Simulation summary

compound; space group; system; theory; remark; calculated energy band gap [eV]; lab value
AlGa₂In₂N₅; No. 5; (100) slab, 14.8 Å film; DFT-PBEsol; doubtful: the gap is so narrow that the bands may be crossed or inverted; 0.03; -
AlCu₂Ta; No. 99; (110) slab, 8.0 Å film; HISS; -; 0.00; -
SiC; Cm; (010) surface, 7.4 Å film; DFT (LDA); -; 0.00; bulk SiC (2H, P63mc): band gap = 3.33 eV (indirect)
SmSeO3Cl; Pnma; (010) surface, 3.6 Å film; DFT-HSE06; -; 3.39; -
Y3CuO; Cmcm; (100) surface, 5.3 Å film; DFT-HSE06; -; 0.00; -
NbSnTa; No. 107; -; DFT-HSE06; -; 0.00; -
BaIn₃Mg; -; (100) film, about 7 Å thick, with Tl for the outermost In; optPBE-vdW; -; 0.00; -
Mg8PdAu2; Immm; (001) surface, 12.5 Å film; DFT-HSE06; -; 0.00; -